- Ho2 O2 Se1 (No. 164), conduction electrons: HSE06 Seebeck coefficient at 300 K and a carrier concentration of 1e+18 cm⁻³ -502 μV K⁻¹, Seebeck coefficient at 300 K and a carrier concentration of 1e+19 cm⁻³ -307 μV K⁻¹, Seebeck coefficient at 300 K and a carrier concentration of 1e+20 cm⁻³ -135 μV K⁻¹, Seebeck coefficient at 300 K and a carrier concentration of 1e+21 cm⁻³ -36 μV K⁻¹